Simulation summary

InGaAs2 (P3m1), (11-20) surface, 6.2 Å film | r²SCAN0 | conduction band minimum below the vacuum level 3.80 eV